Calculated properties

compound & symmetry & case & theory & remark & c-axis effective activation energy for diffusion mediated by Mo vacancies at 300 °C, E$_{f}$ + E$_{m}$ [eV] & apparent c-axis diffusion activation energy at 300 °C, Mo antisite–vacancy complex mechanism, formation plus migration [eV] & effective diffusion activation energy parallel to c at 300 °C, divacancy mechanism, including formation and migration terms [eV] \\
\hline
tetragonal MoSi$_{2}$ & I4/mmm, tetragonal & 0.2 at.% excess Mo & r2SCAN + dilute-defect thermodynamics & this method missed its lab check on diffusion in compounds; a lower path may exist; uses lower magnetic states in which it wasn't relaxed; may not be converged with the cell's size & 12.79 & 3.23 & 10.33 \\